First-principles data

## monoclinic ordered Ti2Te2.5S0.5 (space group C2/m)
DFT-r2SCAN results
N(E_F): 0.39 per eV per atom

## rhombohedral Y3Fe6CoNi2 (space group R-3m)
DFT-r2SCAN results
N(E_F): 0.57 per eV per atom

## monoclinic La2RuCu3 (space group Cm)
DFT-r2SCAN results
N(E_F): 0.42 per eV per atom

## tetragonal MoNiIr2 (space group I4/mmm)
DFT-r2SCAN results
N(E_F): 0.88 per eV per atom